- Mg₃V₂O₈ [Cmce]: r2SCAN+rVV10 hole polaron level depth (ε_pol − E_VBM) 1.66 eV, self-trapping energy E_ST of a hole 0.582 eV